Computed values

ZrPd7As2 in I4/mmm, W substituting for Zr, 1 in 5
functional: r2SCAN
cell parameter a: 4.036 Å
lattice constant c: 20.16 Å
mean dopant-site bond length (CN = 12): 2.775 Å
relative change in volume per atom: -0.486 %

orthorhombic Ba6Au2Al in Fmmm, #69
functional: r2SCAN
cell parameter a: 5.829 Å
unit cell dimension b: 15.40 Å
lattice constant c: 17.37 Å
D_calc: 5.302 g cm⁻³
average nearest-neighbour interatomic distance: 3.439 Å
minimum nearest-neighbour distance: 3.399 Å

cubic MgRh2In in Fm-3m, #225, Ag substituting for Rh, 1 out of 16
functional: r2SCAN
cell parameter a: 6.315 Å
mean dopant-site bond length (CN = 8): 2.797 Å
relative change in volume per atom: 0.889 %

D019 WCo3, Pt substituting for Co, 1 out of 18
functional: PBEsol
cell parameter a: 5.087 Å
lattice constant c: 4.072 Å
mean dopant-site bond length (CN = 12): 2.569 Å
relative change in volume per atom: 2.148 %